At the WC level, TiNiCo4 in F-43m, No. 216 (remark: doubtful) shows a magnetization M of 0.90 Bohr magnetons per atom.
At the PBEsol level, MnO in Cmc21 (remark: doubtful: it relaxed to a cell whose proportions differ from the given one's by over 8%) shows a magnetization M of 0.00 Bohr magnetons per atom.
According to PBEsol+SOC, VMoF6 in R-3, No. 148 has a magnetization M of 0.62 Bohr magnetons per atom.
According to LDA, VPd2Pt in P4/mmm, No. 123 has a magnetization M of 0.29 Bohr magnetons per atom.